AgCu4CoSn2 [Pmm2] by PBEsol -> atomic volume 14.3 A^3/atom
BaZrTi2O7 [C2] by rigid-ion Morse (force field) (remark: without LO-TO splitting) -> highest-frequency Γ mode without LO–TO splitting 883 cm⁻¹